r²SCAN predicts that Ta5Cu in C2/m has a DOS within ~0.2 eV of EF of 0.794 states/eV per atom.

PBEsol gives RhTa₂W in No. 225 a DOS within ~0.2 eV of EF of 0.906 states/eV per atom, a mean Fermi velocity ⟨vF⟩ of 3.670 10⁵ m/s, a G_VRH of 102.7 GPa, a Young's modulus E in the Hill approximation of 272.3 GPa, an elastic constant C11 of 386.2 GPa and an elastic constant C12 of 197.5 GPa.

optPBE-vdW gives A15 Nb₃Rh (uniaxially strained by -1% along [110]) a DOS within ~0.2 eV of EF of 0.814 states/eV per atom, an energy relative to the unstrained structure of 1.161 meV per atom and a uniaxial tensile stress (negative in compression) of -1.932 GPa.

PBEsol predicts that AgAuSn₈ in No. 21 (+2% (100) biaxial strain, out-of-plane dimension fixed) (remark: doubtful) has a DOS within ~0.2 eV of EF of 0.474 states/eV per atom and an energy relative to the unstrained structure of 7.895 meV per atom.

r2SCAN+SOC gives PdY in No. 63 a DOS within ~0.2 eV of EF of 0.644 states/eV per atom and a mean Fermi velocity ⟨vF⟩ of 4.789 10⁵ m/s.

SCAN gives L12 Rh₃Zr a DOS within ~0.2 eV of EF of 0.798 states/eV per atom and a mean Fermi velocity ⟨vF⟩ of 4.684 10⁵ m/s.

r2SCAN+rVV10+SOC predicts that CdMg₂Zr₂ in No. 139 (in the Mg₂Zr₂Zn lattice) has a DOS within ~0.2 eV of EF of 0.767 states/eV per atom.

r2SCAN+rVV10 predicts that Mn2Ge in P63/mmc (-0.5% biaxial strain in the (0001) plane) has a DOS within ~0.2 eV of EF of 0.450 states/eV per atom, a spin polarization near the Fermi level of -10.47 %, a largest local spin magnetic moment μ_spin of 3.405 μB, an energy relative to the unstrained structure of 0.543 meV per atom and a mean in-plane stress (negative in compression) of -1.619 GPa.